Calculations on the reaction Ru(cymene)(tmm)* + O* → Ru(cymene)* + CH2C(CH2)CH2O* on Ru(0001) precovered with 5.0 O per nm² (1.59 nm² cell, cymene: p-cymene, tmm: trimethylenemethane) with harmonic transition-state theory on rev-vdW-DF2 (remark: this method missed its lab check on clean surfaces' barriers; a lower minimum lies just before the saddle; DFT didn't follow the whole path; may be too fast, as any rise to the separated fragments isn't counted) yield a log₁₀(k1/s⁻¹), forward step, per site with θ = 1 for each adsorbed reactant, T = 200 °C of 11.9, a log₁₀(k1/s⁻¹), forward step, per site with θ = 1 for each adsorbed reactant, T = 300 °C of 12.1 and a log₁₀(k1/s⁻¹), forward step, per site with θ = 1 for each adsorbed reactant, T = 400 °C of 12.3. Calculations on the reaction Rh(CH2CHCHCH2)(Cp)* → Rh(cyclo[CCHCHCHCH])(CH2CHCHCH2)* + H* on Rh(111) with harmonic transition-state theory on rev-vdW-DF2 (remark: this method missed its lab check on barriers; an adsorbate's ring lies on the surface, and has nearly left its metal) yield a log10 k_fwd (s⁻¹) at 200 °C of 8.0, a log10 k_fwd (s⁻¹) at 300 °C of 8.8, a log10 k_fwd (s⁻¹) at 400 °C of 9.4 and a log10 kb (s⁻¹ per site, unit coverages) at 300 °C of 0.9. With harmonic transition-state theory on rev-vdW-DF2, we obtain for the elementary step HCOOH* → COOH* + H* on CO-covered Ir(111) with 3.9 preadsorbed CO per nm² (1.03 nm² cell) (remark: this method missed its lab check on clean surfaces' barriers) a log10 k_fwd (s⁻¹) at 200 °C of 5.1, a log10 k_fwd (s⁻¹) at 300 °C of 6.5, a log10 k_fwd (s⁻¹) at 400 °C of 7.4 and a log10 kb (s⁻¹ per site, unit coverages) at 300 °C of 2.2.